First-principles data

With DFT-PBE, we obtain for Sm2MgGa2 (space group P4/mbm, No. 127) a density of 6.23 g/cm³, an energy above competing phases of 15 meV/atom and a states at Fermi level of 0.82 per eV per atom. Calculations on ReMn6Ge (space group Fm-3m, No. 225) with DFT-r2SCAN yield a volume of 13.8 Å³ per atom.